[RPBE//rev-vdW-DF2] the reaction CH2CHC(C)O* → CHCHC(C)O* + H* on Mo(321): activation energy from the adsorbed reactant = 0.61 eV
[RPBE//rev-vdW-DF2] loss of one Br atom from adsorbed AlBrI2 to the surface, forming AlI2* and Br*, on Al-terminated Al3Ta(110): activation energy from the adsorbed reactant = 0.28 eV, apparent activation energy relative to the gas-phase reactant = -1.28 eV
[optB88-vdW//rev-vdW-DF2] the reaction Ru(acac)3* → Ru(acac)2* + acac* on Ru(0001) precovered with 5.0 H per nm², 1.59 nm² cell, acac: acetylacetonate (remark: the same calculation in rev-vdW-DF2 missed its lab check on clean surfaces' barriers; the search may have missed a lower arrangement of the layer; DFT didn't follow the whole path): activation energy from the adsorbed reactant = 0.19 eV
[optB88-vdW//rev-vdW-DF2] the reaction (Cp)* → cyclo[CCHCHCHCH]* + H* on Rh(111) precovered with 3.0 I per nm², 1.01 nm² cell (remark: the same calculation in rev-vdW-DF2 missed its lab check on clean surfaces' barriers): activation energy from the adsorbed reactant = 1.26 eV, reverse activation energy relative to the separately adsorbed products = 0.49 eV, TS energy shift, covered minus clean surface, gas-referenced = 0.18 eV
[RPBE//rev-vdW-DF2] CH2CO(ads) → CH2(ads) + CO(ads) on Ir(111): activation energy from the adsorbed reactant = 0.28 eV, apparent activation energy relative to the gas-phase reactant = -0.58 eV
[r2SCAN+rVV10//rev-vdW-DF2] SiHBr(ads) → SiH(ads) + Br(ads) on hexagonal MoSi2(10-11) (Si termination) (remark: the same calculation in rev-vdW-DF2 missed its lab check): activation energy from the adsorbed reactant = 0.33 eV
[optB88-vdW//rev-vdW-DF2] reaction Sc(MeCp)3* → Sc(MeCp)2* + (MeCp)* on Al/Sc-terminated Al3Sc(111) (remark: the same calculation in rev-vdW-DF2 missed its lab check; only an estimate, as no saddle converged): activation energy from the adsorbed reactant = 0.84 eV, apparent activation energy relative to the gas-phase reactant = -0.87 eV
[r2SCAN+rVV10//rev-vdW-DF2] the reaction SiBrCH3* → CH3* + SiBr* on Si-terminated C49-TiSi2(021) (axes a < c < b) (remark: the same calculation in rev-vdW-DF2 missed its lab check): activation energy from the adsorbed reactant = 1.33 eV
[RPBE//rev-vdW-DF2] transfer of CH3CH(CH3)O from adsorbed Al(CH3CH(CH3)O)Cl to the Al-terminated Al3Ti(110) surface leaving adsorbed AlCl (remark: the saddle has no imaginary mode on a rigid slab): activation energy from the adsorbed reactant = 0.73 eV
[optB88-vdW//rev-vdW-DF2] CNH2(a) → CNH(a) + H(a) on NiSi(111)-Ni/Si (remark: the same calculation in rev-vdW-DF2 missed its lab check): activation energy from the adsorbed reactant = 0.80 eV
[RPBE//rev-vdW-DF2] loss of one F atom from adsorbed SiF3 to the surface, forming SiF2* and F*, on Si-terminated Mo5Si3(110): activation energy from the adsorbed reactant = 0.51 eV
[r2SCAN+rVV10//rev-vdW-DF2] reaction Ru(chd)(CO)3* → Ru(cyclo[CH2CHCHCHCHCH])(CO)3* + H* on Al-terminated RuAl(100), chd: 1,3-cyclohexadiene (remark: the same calculation in rev-vdW-DF2 missed its lab check; an adsorbed state has a lower form, perhaps behind a barrier; the barrier may be too low, as DFT didn't follow the whole path): activation energy from the adsorbed reactant = 0.71 eV
[optB88-vdW//rev-vdW-DF2] reaction Zn(dmap)* → Zn* + dmap* on Ni(111), dmap: 1-dimethylamino-2-propoxide (remark: the same calculation in rev-vdW-DF2 missed its lab check): activation energy from the adsorbed reactant = 0.58 eV
[r2SCAN+rVV10//rev-vdW-DF2] Al(CH2CHCH2)(C2H5)(a) → Al(C2H5)(a) + CH2CHCH2(a), RhAl(110), Al/Rh termination (remark: the same calculation in rev-vdW-DF2 missed its lab check; a bond is so stretched that an adsorbate may be little more than its pieces): activation energy from the adsorbed reactant = 0.22 eV
[r2SCAN+rVV10//rev-vdW-DF2] reaction Ni(Cp)* → Ni(cyclo[CCHCHCHCH])* + H* on Si-terminated NiSi2(111) (remark: the same calculation in rev-vdW-DF2 missed its lab check): activation energy from the adsorbed reactant = 1.97 eV